We ran transition-state theory on HSE06-D3(BJ)//r2SCAN+rVV10 on the reaction O-H* + GaMe3 → O-GaMe2* + CH4 (GaMe3 = trimethylgallium) at a full inhibitor layer of (dimethylamino)trimethylsilane (bound by SiMe3(NMe2) + H* → SiC3H9* + C2H7N; 2.5 per nm²) on non-crystalline HfO2 with 6.7 surface OH groups per square nanometer (A = 1.19 nm², P = 10 Pa) (remark: not checked against measurements; one patch of a glass that a learned potential made; with estimated vibrations) and found that its log₁₀ of the net reaction rate per surface site (s⁻¹) at 150 °C, side reactions ignored is -1.0, its log₁₀ of the net reaction rate per surface site (s⁻¹) at 250 °C, side reactions ignored is -1.4 and its log₁₀ of the net reaction rate per surface site (s⁻¹) at 350 °C, side reactions ignored is -1.7.

When the reaction [C4H12NSi]* + Mo(MeCp)(CO)2(NO) → [C4H12NSi]Mo(MeCp)(CO)(NO)* + CO (Mo(MeCp)(CO)2(NO) = dicarbonyl(methylcyclopentadienyl)(nitrosyl)molybdenum) at a full inhibitor layer of bis(dimethylamino)dimethylsilane (bound by SiMe2(NMe2)2 + H* → SiC4H12N* + C2H7N; 2.1 per nm²) on amorphous SiO2 with 4.1 OH per nm² (1.45 nm² cell, gas at 10 Pa) is calculated with transition-state theory on optB88-vdW//r2SCAN+rVV10 (remark: not checked against measurements; an unconfirmed saddle; one patch of a glass that a learned potential made; the slab has a lower form; with estimated vibrations), the log₁₀ of the net reaction rate per surface site (s⁻¹) at 150 °C, side reactions ignored is -13.1, the log₁₀ of the net reaction rate per surface site (s⁻¹) at 250 °C, side reactions ignored is -10.8 and the log₁₀ of the net reaction rate per surface site (s⁻¹) at 350 °C, side reactions ignored is -9.2.